We ran r2SCAN+D3(BJ) on C<sub>2</sub>F<sub>2</sub>O<sub>4</sub>Xe (space group C2/m) ((100) biaxial strain, ε = -3%) and found that its E<sub>strain</sub> is 2.314 meV per atom and its mean in-plane stress (negative in compression) is -0.435 GPa.